Calculated properties

At the transition-state theory on HSE06-D3(BJ)//r2SCAN+rVV10 level, the reaction Co(CO)3(NO) → Co(CO)2(NO)* + CO on methylated a-SiO2 (SiOCH model) with 2.8 Si-CH3 and 1.4 OH per nm² (1.45 nm² periodic slab, gas held at 10 Pa) (remark: not checked against measurements; its electronic state is in doubt; one patch of a glass that a learned potential made; the slab may have a lower form) shows a Arrhenius activation energy of desorption of the gaseous product (250 °C) of 0.33 eV and a log10 of the rate constant of desorption of the gaseous product in s⁻¹ (250 °C) of 11.5.

At the transition-state theory on rev-vdW-DF2//r2SCAN+rVV10 level, the reaction Ru(tmm)(CO)3 → Ru(tmm)(CO)2* + CO (Ru(tmm)(CO)3 = tricarbonyl(trimethylenemethane)ruthenium) at a full inhibitor layer of butanal (bound by butanal → C4H8O*; 0.9 per nm²) on amorphous Si3N4 surface with 4.3 NH2 nm⁻² and 4.3 NH nm⁻² (1.16 nm² periodic slab, gas held at 10 Pa) (remark: not checked against measurements; its edge-sharing tetrahedra may be unusually reactive; one patch of a glass that a learned potential made; the slab has a lower form; with estimated vibrations) shows a Arrhenius activation energy of desorption of the gaseous product (250 °C) of 0.24 eV and a log10 of the rate constant of desorption of the gaseous product in s⁻¹ (250 °C) of 11.9.

According to transition-state theory on optB88-vdW//r2SCAN+rVV10, the reaction [C4H10O3P]H* + Hf(NMe2)4 → [C4H10O3P]Hf(NMe2)3* + HNMe2 (Hf(NMe2)4 = tetrakis(dimethylamido)hafnium) at a full inhibitor layer of butylphosphonic acid (bound by BuPO3H2 → PC4H10O3* + H*; 3.8 per nm²) on bare C54-TiSi2(001) (1.57 nm² cell, gas at 10 Pa) (remark: not checked against measurements; other bonds change too; the slab has a lower form; with estimated vibrations) has a Arrhenius activation energy of desorption of the gaseous product (250 °C) of 0.93 eV and a log10 of the rate constant of desorption of the gaseous product in s⁻¹ (250 °C) of 9.6.

According to transition-state theory on HSE06-D3(BJ)//r2SCAN+rVV10, the reaction Ru(CO)3(tmm·H)* + H2 → RuH(CO)3(tmm·H)* + H* (with that H on an atom that held the fragment, and then RuC7H8O3 leaves to the gas) on amorphous TiO2 with 4.1 OH per nm², carrying the product of O-H* + Ru(tmm)(CO)3 → O-Ru(CO)3(tmm·H)* (1.46 nm² cell, gas at 10 Pa) (remark: not checked against measurements; one patch of a glass that a learned potential made) has a Arrhenius activation energy of desorption of the gaseous product (250 °C) of 0.98 eV and a log10 of the rate constant of desorption of the gaseous product in s⁻¹ (250 °C) of 9.1.

According to transition-state theory on rev-vdW-DF2//r2SCAN+rVV10, the reaction [O]* + Ru(tmm)(CO)3 → [O]Ru(tmm)(CO)2* + CO (Ru(tmm)(CO)3 = tricarbonyl(trimethylenemethane)ruthenium) at a full inhibitor layer of acetic acid (bound by AcOH → C2H3O* + O* + ½ H2; 3.9 per nm²), less one molecule per cell, on bare Mo(110) (1.54 nm² cell, gas at 10 Pa) (remark: not checked against measurements; with estimated vibrations) has a Arrhenius activation energy of desorption of the gaseous product (250 °C) of 1.85 eV and a log10 of the rate constant of desorption of the gaseous product in s⁻¹ (250 °C) of -1.4.

According to transition-state theory on optB88-vdW//r2SCAN+rVV10, the reaction C3H9OSi* + H2O → C3H10OSi + OH* at a full inhibitor layer of (dimethylamino)trimethylsilane (bound by SiMe3(NMe2) + H* → SiC3H9* + C2H7N; 3.0 per nm²) on hydroxylated m-ZrO2(-111) with 4.5 bridging OH/nm² (1.33 nm² periodic slab, gas held at 10 Pa) (remark: r2SCAN+rVV10 missed its lab check on layers' densities and losses) has a Arrhenius activation energy of desorption of the gaseous product (250 °C) of 0.77 eV and a log10 of the rate constant of desorption of the gaseous product in s⁻¹ (250 °C) of 12.1.

At the transition-state theory on optB88-vdW//r2SCAN+rVV10 level, the reaction [C4H3N]H* + Hf(NMe2)4 → [C4H3N]Hf(NMe2)3* + HNMe2 (Hf(NMe2)4 = tetrakis(dimethylamido)hafnium) at a full inhibitor layer of pyrrole (bound by pyrrole → C4H4N* + ½ H2; 4.7 per nm²) on bare W(110) (1.48 nm² cell, gas at 10 Pa) (remark: not checked against measurements; with estimated vibrations) shows a Arrhenius activation energy of desorption of the gaseous product (250 °C) of 0.72 eV and a log10 of the rate constant of desorption of the gaseous product in s⁻¹ (250 °C) of 11.2.

According to transition-state theory on ωB97M-V//r2SCAN+rVV10, the reaction OH* + iPrOH → OiPr* + H2O (iPrOH = isopropanol) on amorphous HfO2 with 6.7 OH per nm² (1.19 nm² cell, gas at 10 Pa) (remark: not checked against measurements; one patch of a glass that a learned potential made) has a Arrhenius activation energy of desorption of the gaseous product (250 °C) of 0.91 eV and a log10 of the rate constant of desorption of the gaseous product in s⁻¹ (250 °C) of 7.4.

At the transition-state theory on optB88-vdW//r2SCAN+rVV10 level, the reaction [C4H12NSi]* + Mo(MeCp)(CO)2(NO) → [C4H12NSi]Mo(MeCp)(CO)(NO)* + CO (Mo(MeCp)(CO)2(NO) = dicarbonyl(methylcyclopentadienyl)(nitrosyl)molybdenum) at a full inhibitor layer of bis(dimethylamino)dimethylsilane (bound by SiMe2(NMe2)2 + H* → SiC4H12N* + C2H7N; 1.8 per nm²) on OH-terminated amorphous Al2O3 (7.2 OH nm⁻²) (1.11 nm² periodic slab, gas held at 10 Pa) (remark: not checked against measurements; one patch of a glass that a learned potential made; the slab has a lower form; with estimated vibrations) shows a Arrhenius activation energy of desorption of the gaseous product (250 °C) of 0.15 eV and a log10 of the rate constant of desorption of the gaseous product in s⁻¹ (250 °C) of 12.4.

At the transition-state theory on ωB97M-V//r2SCAN+rVV10 level, the reaction OH* + BuSH → SBu* + H2O (BuSH = butanethiol) on OH-terminated wurtzite ZnO(0001) with a bridging hydroxyl density of 5.6 nm⁻² (1.08 nm² periodic slab, gas held at 10 Pa) (remark: not checked against measurements; an upper limit; the polar slab has an unscreened field; with estimated vibrations) shows a Arrhenius activation energy of desorption of the gaseous product (250 °C) of 1.01 eV and a log10 of the rate constant of desorption of the gaseous product in s⁻¹ (250 °C) of 6.1.

At the transition-state theory on ωB97M-V//r2SCAN+rVV10 level, the reaction Ru(tmm)(CO)3 → Ru(tmm)(CO)2* + CO (Ru(tmm)(CO)3 = tricarbonyl(trimethylenemethane)ruthenium) on Si(100)-(2×1) with two H per dimer, one on each dimer atom (1.18 nm² periodic slab, gas held at 10 Pa) (remark: not checked against measurements; with estimated vibrations) shows a Arrhenius activation energy of desorption of the gaseous product (250 °C) of 0.16 eV and a log10 of the rate constant of desorption of the gaseous product in s⁻¹ (250 °C) of 11.1.

At the transition-state theory on optB88-vdW//r2SCAN+rVV10 level, the reaction O-H* + Hf(OtBu)4 → O-Hf(OtBu)3* + tBuOH (Hf(OtBu)4 = tetrakis(tert-butoxo)hafnium) on native oxide of molybdenum, modeled as amorphous MoO3 with 4.1 OH per nm² (1.46 nm² periodic slab, gas held at 10 Pa) (remark: not checked against measurements; a structure isn't fully relaxed; an upper limit; one patch of a glass that a learned potential made; with estimated vibrations) shows a Arrhenius activation energy of desorption of the gaseous product (250 °C) of 0.72 eV and a log10 of the rate constant of desorption of the gaseous product in s⁻¹ (250 °C) of 6.7.

According to transition-state theory on HSE06-D3(BJ)//r2SCAN+rVV10, the reaction O-H* + MoF6 → O-MoF5* + HF on amorphous Si2N2O substrate exposing 1.7 NH2, 3.4 OH and 3.4 NH sites per square nanometer (1.18 nm² periodic slab, gas held at 10 Pa) (remark: not checked against measurements; its edge-sharing tetrahedra may be unusually reactive; one patch of a glass that a learned potential made; the slab has a lower form) has a Arrhenius activation energy of desorption of the gaseous product (250 °C) of 0.44 eV and a log10 of the rate constant of desorption of the gaseous product in s⁻¹ (250 °C) of 11.6.

At the transition-state theory on r2SCAN+rVV10 level, the reaction [C4H7O]* + Ru(tmm)(CO)3 → [C4H7O]Ru(tmm)(CO)2* + CO (Ru(tmm)(CO)3 = tricarbonyl(trimethylenemethane)ruthenium) at a full inhibitor layer of butanal (bound by butanal → C4H7O* + ½ H2; 3.8 per nm²), less one molecule per cell, on pristine Ru(0001) (1.57 nm² periodic slab, gas held at 10 Pa) (remark: not checked against measurements; the separated products may be too high; with estimated vibrations) shows a Arrhenius activation energy of desorption of the gaseous product (250 °C) of 1.09 eV, a log10 of the prefactor of desorption of the gaseous product in s⁻¹ (250 °C) of 14.6 and a log10 of the rate constant of desorption of the gaseous product in s⁻¹ (250 °C) of 4.1.

According to transition-state theory on r2SCAN+rVV10, the reaction O-H* + SiMe2(NMe2)2 → O-SiMe2(NMe2)* + HNMe2 (SiMe2(NMe2)2 = bis(dimethylamino)dimethylsilane) on Cu2O(100) slab with 5.6 bridge-bonded OH per nm² (native Cu oxide model) (1.43 nm² periodic slab, gas held at 10 Pa) (remark: not checked against measurements) has a Arrhenius activation energy of desorption of the gaseous product (250 °C) of 0.34 eV, a log10 of the prefactor of desorption of the gaseous product in s⁻¹ (250 °C) of 15.8 and a log10 of the rate constant of desorption of the gaseous product in s⁻¹ (250 °C) of 12.5.

At the transition-state theory on rev-vdW-DF2//r2SCAN+rVV10 level, the reaction C4H9S* + H2O → BuSH + OH* at a full inhibitor layer of butanethiol (bound by BuSH → C4H9S* + ½ H2; 6.1 per nm²) on pristine Co(0001) (1.47 nm² periodic slab, gas held at 10 Pa) (remark: r2SCAN+rVV10 missed its lab check on layers' densities and losses) shows a Arrhenius activation energy of desorption of the gaseous product (250 °C) of 0.78 eV and a log10 of the rate constant of desorption of the gaseous product in s⁻¹ (250 °C) of 11.1.

At the transition-state theory on rev-vdW-DF2//r2SCAN+rVV10 level, the reaction O-H* + MoCl5 → O-MoCl4* + HCl on 4H-SiC(0001), with one OH on each top Si atom (0.98 nm² cell, gas at 10 Pa) (remark: not checked against measurements; on the hexagonally stacked one of this polytype's two terraces) shows a Arrhenius activation energy of desorption of the gaseous product (250 °C) of 0.21 eV and a log10 of the rate constant of desorption of the gaseous product in s⁻¹ (250 °C) of 12.3.